Relaxed structures from a DFT study of the gas-phase oxidative addition W(CO)5 + GeH4 → WH(GeH3)(CO)5

They can include metastable forms and fragments. Learned potentials proposed many of the starting structures.

A free molecule (5 C, 1 Ge, 4 H, 5 O and 1 W atoms, singlet), relaxed in ωB97X-D3(BJ):
16
pbc="F F F"
W -0.484 -0.128 -0.345
C -2.405 0.104 -1.022
O -3.456 0.191 -1.454
C 1.02 -1.304 -1.093
O 1.836 -1.968 -1.529
C -0.987 -1.648 0.953
O -1.24 -2.488 1.683
C 0.15 1.377 -1.598
O 0.527 2.211 -2.279
C -1.012 1.242 1.135
O -1.325 1.976 1.946
Ge 1.72 0.334 1.091
H 2.887 0.803 0.196
H 1.545 1.41 2.178
H 2.202 -0.944 1.811
H -0.978 -1.166 -1.672

An intermediate (5 C, 1 Ge, 4 H, 5 O and 1 W atoms, singlet), relaxed in ωB97X-D3(BJ):
16
pbc="F F F"
W 0.07 0.556 0.12
C -0.547 2.474 0.354
O -0.876 3.562 0.49
C -1.863 0.09 -0.38
O -2.944 -0.16 -0.657
C 0.486 0.852 -1.877
O 0.702 0.998 -2.989
C 1.967 1.214 0.65
O 2.999 1.601 0.943
C -0.358 0.099 2.084
O -0.609 -0.172 3.165
Ge 0.058 -2.173 -0.4
H -0.474 -2.195 -1.837
H -0.991 -2.658 0.606
H 1.247 -3.149 -0.333
H 1.133 -0.938 0.06
